rhombohedral YInSe₃ (R3m) by r2SCAN+rVV10 -> vibrational free energy (200 K) -4 meV/atom
rhombohedral Zr₂Au₂Zn₁₅ (R3̄m), 197Au Mössbauer parameters by r2SCAN -> quadrupole splitting (Au) -0.41 mm/s, field gradient Vzz (Au) -3.91 ×10²¹ V/m², field gradient's asymmetry (Au) 0.00
monoclinic PbCo(PO₄)₂ (C2/m) by r2SCAN+U -> electrons per atom (filled shells, P 3p) 1.0, band centre from the valence band top (filled shells, P 3p) -5.62 eV, electrons per atom (filled shells, O 2p) 5.0, band centre from the valence band top (filled shells, O 2p) -3.52 eV
orthorhombic Li₂La₂Si₃ (Cmcm), holes by r2SCAN with spin–orbit coupling (remark: The undoped crystal's own electrons and holes change the coefficient by 10 μV/K or more up to 10²⁰ per cm³ at 300 K, up to 10²¹ at 600 K and up to 10²¹ at 900 K, and the second set's often at heavier doping and lower temperature too. Those values, of which some even have their sign reversed, hang on the overlap, and on giving electrons and holes the same relaxation time. r2SCAN can close a real gap) -> Seebeck coefficient at 600 K (doping 1e+19 per cm³) -14 μV/K, Seebeck coefficient at 600 K (doping 1e+20 per cm³) -8 μV/K
Ca2CoRuO6 (P-1) by r2SCAN+U -> shear modulus 69.9 GPa, Young's modulus 184 GPa, Poisson ratio 0.32, density 4.96 g/cm³, hydrostatic bulk modulus 168 GPa, universal anisotropy index 0.38
rhombohedral CaSc₂TiO₆ (R3), Nb at the Ti position (NbTi), Δμ at the growth limit of lowest defect ΔH_f by r2SCAN with HSE06 band edges (remark: further charges may be stable) -> formation energy with Fermi level in mid gap -1.20 eV
tetragonal Mg₄IrAg₃ (P4/mmm) by r2SCAN -> field gradient Vzz (Ir) 8.80 ×10²¹ V/m², field gradient's asymmetry (Ir) 0.00, quadrupole coupling size (Ir) 174 MHz, highest NQR line (Ir) 86.8 MHz
RbHfF5 (Cmce), Ba on Rb's site, in the growth that favours it most by r2SCAN with HSE06 band edges (remark: further charges may be stable) -> formation energy with Fermi level at valence band top (charge 0) 1.01 eV